Q: What does r2SCAN + SOC give for Fe2MnAl in P4/mmm?
A: The magnetic anisotropy constant is -0.47 MJ/m³ and the magnetic anisotropy energy is -0.049 meV per magnetic atom.

Q: What does r2SCAN+rVV10 give for GdNHBr in P63mc?
A: The rms displacement along one axis at 0 K (Gd) is 0.035 Å, the rms displacement along one axis at 0 K (N) is 0.059 Å, the rms displacement along one axis at 0 K (H) is 0.147 Å and the rms displacement along one axis at 0 K (Br) is 0.046 Å.

Task: estimate the r2SCAN with HSE06 band edges result for manganese replacing yttrium in YAl$_{3}$N$_{4}$ in Cm (at the defect's most favorable μ limit) (remark: Its formation energy is below zero at every Fermi level, so either the crystal takes up this defect in bulk, or a competing phase that would limit it isn't listed).
Answer: formation energy with Fermi level at valence band top (charge 0) -0.99 eV and formation energy with Fermi level at valence band top (charge -1) 1.45 eV

Q: What does DFT (r2SCAN) give for amorphous Hf2Nb2O9 on GaN (remark: a learned potential made the glass)?
A: The insulator density is 6.002 g/cm³ and the insulator's optical permittivity is 4.048.

Q: What does r2SCAN with HSE06 band edges give for aluminum-site tantalum (TaAl) in YAG (YAG) (site 16a at 0 0 0, in the growth that favours it most)?
A: The formation energy with Fermi level in mid gap is -1.17 eV.

Task: estimate the DFT (r2SCAN) result for KCoOsP2 in I-4m2.
Answer: field gradient Vzz (Co) -0.46 ×10²¹ V/m²

Task: estimate the DFT (r2SCAN) result for Ni3Pt2 in R-3m.
Answer: mean Bader basin volume (Ni) 11.0 Å³ and mean Bader basin volume (Pt) 15.8 Å³

Task: estimate the r2SCAN + SOC result for Sr3MnTi2O9 in P-3m1.
Answer: orbital moments (spins along a, Mn) -0.014 μB and orbital moments (spins along [0.03 0.06 1], Mn) -0.015 μB

Task: estimate the HSE06 + SOC result for anti-Ruddlesden-Popper Ca4Sb2O.
Answer: undoped carriers of each sign (600 K) 4.2e+13 per cm³

Task: estimate the r2SCAN + SOC result for FeRh5Pt2 in I4/mmm.
Answer: orbital moments (spins along c, Fe) 0.051 μB, orbital moments (spins along a, Fe) 0.048 μB and orbital moments (spins along a, Pt) 0.007 μB

Task: estimate the DFT (r2SCAN) result for AgSc(SeO4)2 in C2/m (at 300 K).
Answer: median free path (heat carriers) 1.7 nm and median lifetime (heat carriers) 0.88 ps

Q: What does r2SCAN+rVV10 give for Ba2IrBiN in P4/mmm?
A: The daylight through a 10 nm film is 49 %.